Calculated properties

wurtzite AlN with Mg on 16.7% of the cation sites and Ta on 8.33% of the cation sites ((0001) film at +3% biaxial strain, one quasi-random Al36Mg8Ta4N48 cell) was studied in r2SCAN (remark: the same calculation in r2SCAN+rVV10 missed its lab check), where its squared thickness-mode coupling factor k_t² equals 25.5 %. Within PBEsol, cation-deficient wurtzite Al₀.₆₇Sc₀.₃₃N with 4.17% of cation sites vacant to compensate Hf on 12.5% of cation sites (stress-free, one quasi-random Al24Sc16Hf6N48 cell) (remark: the same calculation in r2SCAN+rVV10 missed its lab check; functionals disagree widely) is found to have a squared thickness-mode coupling factor k_t² of 37.1 %. wurtzite AlN in which Be replaces 8.33% of the cations and O replaces 8.33% of the anions (stress-free, one quasi-random Al44Be4N44O4 cell) was studied in PBEsol (remark: the same calculation in r2SCAN+rVV10 missed its lab check), where its squared thickness-mode coupling factor k_t² equals 8.9 %. wurtzite AlN in which Ti replaces 4.17% of the cations and C replaces 4.17% of the anions (stress-free, one quasi-random Al46Ti2C2N46 cell) was studied in r2SCAN+rVV10 (remark: this method missed its lab check), where its squared thickness-mode coupling factor k_t² equals 7.0 %. wurtzite AlN alloyed with Er at 50% of the cation sites (stress-free, one quasi-random Al24Er24N48 cell) was studied in LDA (remark: the same calculation in r2SCAN+rVV10 missed its lab check), where its squared thickness-mode coupling factor k_t² equals 26.2 %. wurtzite ZnS with Mg on 8.33% of the cation sites (stress-free, one quasi-random Zn44Mg4S48 cell) was studied in HSE06 (remark: not checked against measurements), where its squared thickness-mode coupling factor k_t² equals 0.4 %. Within r2SCAN, wz-GaN:Be,Sn with 25% Be and 25% Sn as percentages of all cation sites (stress-free, one quasi-random Ga24Be12Sn12N48 cell) (remark: not checked against measurements) is found to have a squared thickness-mode coupling factor k_t² of 2.8 %. wurtzite GaN alloyed with In at 33.3% of the cation sites ((0001) film at -1% biaxial strain, one quasi-random Ga32In16N48 cell) was studied in PBEsol (remark: not checked against measurements), where its squared thickness-mode coupling factor k_t² equals 1.7 %.